Task: estimate the r2SCAN result for an O atom (neighbours Ga at 1.90 Å (which has 4 O), Zn at 2.09 Å (4 O), In at 2.14 Å (4 O), In at 2.58 Å (6 O); 4.12 Å from the defect) at an O vacancy holding one H (charge 0; as H on metal; the missing O was bonded to 1 In, 1 Ga and 1 Zn; nearest metals Zn at 1.8 Å, In at 2.4 Å, Ga at 2.8 Å, In at 3.2 Å and Zn at 3.4 Å) in low-density a-InGaZnO₄ (ρ = 5.53 g/cm³) (remark: a learned potential made the glass; it may ionize in a larger cell; this form is never the stable one in HSE06).
Answer: integrated s spin density within the atom's PAW sphere 0.008 electrons and p-orbital spin population in the atom's PAW sphere 0.043 electrons